First-principles data

Calculations on neutral Va_{Cd} in rock-salt cadmium oxide (32-atom host supercell) with GGA-PBEsol (remark: doubtful: the average over energy may be far from the value at the Fermi level itself, and can even change the other way) yield a DOS within ~0.4 eV of E_F of 0.329 states/eV per atom.